First-principles data

When a two-dimensional (2D) nanosheet of Hf₂ZrS₆ in R3̄ (1-layer) is calculated with PBE+D3(BJ), the cleaving energy is 0.4 J/m². We ran DFT-LDA on the point defect Te_As× in a sheet of arsenic telluride (30-site supercell) (remark: doubtful) and found that its electron affinity (EA) is 4.2 eV. When PbGeSi₄N₈ in Pm is calculated with PBE+D3(BJ) (remark: doubtful: it includes the strain energy of another functional's geometry), the formation energy from the elements is -0.5 eV atom⁻¹. We ran DFT (PBE) on the (112̄0) Na₃Ag₂Cl₅ surface in R3̄m (film 6.1 angstroms in thickness) and found that its calculated band-gap energy is 2.5 eV.